[rev-vdW-DF2] reaction Rh(MeCp)(chd)* → Rh(cyclo[CH2CHCHCHCHCH])(MeCp)* + H* on Rh(211) precovered with 7.9 NH per nm², 1.78 nm² cell, chd: 1,3-cyclohexadiene (remark: this method missed its lab check on clean surfaces' barriers; the barrier may be too low, as DFT didn't follow the whole path; it binds differently on the clean surface; the clean surface's value is doubtful): ΔETS relative to the clean surface (gas-phase reference for both) = 4.01 eV
[r2SCAN+rVV10//rev-vdW-DF2] reaction Mo(C6H6)2* + O* → Mo(cyclo[CCHCHCHCHCH])(C6H6)* + OH* on Mo(321) precovered with 10.8 O per nm², surface cell area 1.67 nm² (remark: the same calculation in rev-vdW-DF2 missed its lab check on clean surfaces' barriers; the barrier may be too high, as the path starts above the reactants' lowest state; it binds differently on the clean surface; the clean surface's cell may differ in width): ΔETS relative to the clean surface (gas-phase reference for both) = 5.63 eV
[r2SCAN+rVV10//rev-vdW-DF2] the reaction Ni(CH2CHCH2)(Cp)* → Ni(cyclo[CCHCHCHCH])(CH2CHCH2)* + H* on Ni/Si-terminated NiSi(111) precovered with 3.5 CH3 per nm², 1.16 nm² cell (remark: the same calculation in rev-vdW-DF2 missed its lab check on clean surfaces' barriers; the barrier may be far too high, as the path may not begin at the reactant's lowest pose; the layer rearranges into a higher form than its reference, and a lower one may exist; it binds differently on the clean surface): ΔETS relative to the clean surface (gas-phase reference for both) = 0.92 eV
[r2SCAN+rVV10//rev-vdW-DF2] reaction Ru(Me-amd)2(CO)2* → Ru(CH3NC(CH3)NCH2)(Me-amd)(CO)2* + H* on Ru(0001) precovered with 5.7 CO per nm², 1.59 nm² cell, Me-amd: N,N'-dimethylacetamidinate (remark: the same calculation in rev-vdW-DF2 missed its lab check on clean surfaces' barriers; the clean surface was searched harder than the layer): ΔETS relative to the clean surface (gas-phase reference for both) = 0.45 eV
[RPBE//rev-vdW-DF2] the reaction Cu(acac)2* → Cu(CH3C(O)CHC(CH2)O)(acac)* + H* on Al-terminated θ-CuAl2(001) precovered with 16.4 H per nm², 1.83 nm² cell, acac: acetylacetonate (remark: the barrier may be too high, as the path starts above the reactants' lowest state; the surface itself rearranges; the layer rearranges into a higher form than its reference, and a lower one may exist; may include a further rebuilding of the surface; the clean surface was searched harder than the layer; it binds differently on the clean surface): ΔETS relative to the clean surface (gas-phase reference for both) = 2.24 eV
[rev-vdW-DF2] reaction Ni(tmeda)Cl2* → NiCl2* + tmeda* on Al/Ni-terminated NiAl(110) precovered with 5.5 C2H5 per nm², 1.64 nm² cell, tmeda: tetramethylethylenediamine (remark: this method missed its lab check on clean surfaces' barriers; the layer has a lower arrangement that the search missed; the search may have missed a lower arrangement of the layer; the clean surface's value is doubtful; DFT didn't follow the whole path; it binds differently on the clean surface): ΔETS relative to the clean surface (gas-phase reference for both) = 0.92 eV
[RPBE//rev-vdW-DF2] the reaction H2O* + F* → HF* + OH* on Ir(211) precovered with 12.8 F per nm², 1.09 nm² cell (remark: the layer rearranges into a higher form than its reference, and a lower one may exist; it binds differently on the clean surface; the clean surface's value is doubtful; the top lies below the separated reactants or products): ΔETS relative to the clean surface (gas-phase reference for both) = 0.66 eV
[rev-vdW-DF2] the reaction AlH(CH3)2* → Al(CH3)2* + H* on Al-terminated RuAl(100) precovered with 2.5 Me-amd per nm², 1.61 nm² cell, Me-amd: N,N'-dimethylacetamidinate (remark: this method missed its lab check on clean surfaces' barriers; the clean surface's cell may differ in width): ΔETS relative to the clean surface (gas-phase reference for both) = 0.14 eV
[r2SCAN+rVV10//rev-vdW-DF2] reaction MoH2Cp2* → MoHCp2* + H* on Si-terminated tetragonal MoSi2(112) precovered with 4.8 I per nm², surface cell area 1.65 nm² (remark: the same calculation in rev-vdW-DF2 missed its lab check on clean surfaces' barriers; the surface itself rearranges; the layer rearranges into a higher form than its reference, and a lower one may exist; the clean surface was searched harder than the layer): ΔETS relative to the clean surface (gas-phase reference for both) = 0.64 eV
[RPBE//rev-vdW-DF2] Co(CO)3(NO)(ads) → Co(CO)2(NO)(ads) + CO(ads) on CoSi2(111) (Si termination, I precoverage 5.4 nm⁻²), surface cell area 1.12 nm² (remark: DFT didn't follow the whole path; the clean surface's value is doubtful; it binds differently on the clean surface): ΔETS relative to the clean surface (gas-phase reference for both) = 1.48 eV
[rev-vdW-DF2] the reaction SiH4* → SiH3* + H* on Co/Si-terminated CoSi(100) precovered with 3.4 CH2CHCH2 per nm², 1.17 nm² cell (remark: this method missed its lab check on clean surfaces' barriers; the layer rearranges into a higher form than its reference, and a lower one may exist; the clean surface's value is doubtful): ΔETS relative to the clean surface (gas-phase reference for both) = 0.35 eV
[r2SCAN+rVV10//rev-vdW-DF2] the reaction SiH3N(CH3)2* → SiH2N(CH3)2* + H* on Si-terminated NbSi2(10-12) precovered with 16.3 F per nm², 1.53 nm² cell (remark: the same calculation in rev-vdW-DF2 missed its lab check on clean surfaces' barriers; the layer has a lower arrangement that the search missed; the surface itself rearranges; the layer rearranges into a higher form than its reference, and a lower one may exist; may include a further rebuilding of the surface; it binds differently on the clean surface): ΔETS relative to the clean surface (gas-phase reference for both) = 2.03 eV